Q: What does mBEEF give for the (10-11) facet of ThCd2 (P6/mmm, hexagonal) (13.3 Å film)?
A: The WF is 3.6 eV.

Task: estimate the r²SCAN result for the (100) facet of TiMo8 (I4/mmm, tetragonal) (9.4 Å film).
Answer: WF 4.1 eV

Task: estimate the r2SCAN+rVV10 result for the (11-20) surface of Ni2In3 (P-3m1) (6.5 Å film).
Answer: WF 4.5 eV

Q: What does GGA-PBEsol give for the (10-11) facet of D019 trititanium aluminide (10.1 Å film)?
A: The WF is 4.0 eV.